Simulation summary

We ran PBE+D3(BJ) on the (100) face of orthorhombic Ga4AlAs5 (Imm2) (8.1 Å slab) and found that its ionization energy is 4.89 eV.

When the (10-10) surface of 4H-SiC (P63mc) (8.0 Å film, hydrogen-capped) is calculated with GGA-PBEsol, the ionization energy is 5.00 eV.

We ran GGA-PBE on the (100) face of monoclinic LuTiO3Cl (C2/m) (14.3 Å slab) and found that its ionization energy is 6.50 eV.

When the (0001) face of hexagonal diamond Si (P63/mmc) (19.1 Å film with H-terminated surfaces) is calculated with GGA-PBE, the ionization energy is 4.50 eV.